Crystal; Case; Functional; Remark; q_Bader of the reacting W atom at the transition state [e]; q_Bader of the reacting Hf atom at the transition state [e]; q_Bader of the reacting C atom at the transition state [e]
clean (110) facet of W; "reaction HfCp2Me2 → Hf(C5H5)2Me* + Me* (HfCp2Me2 = bis(cyclopentadienyl)dimethylhafnium) at a full inhibitor layer of bis(dimethylamino)dimethylsilane (bound by SiMe2(NMe2)2 → SiC4H12N* + C2H6N*; 1.3 per nm²), 1.48 nm² cell"; r²SCAN+rVV10; "an unconfirmed saddle; the inhibitors move aside, over an unknown barrier"; 0.09; 2.07; -0.53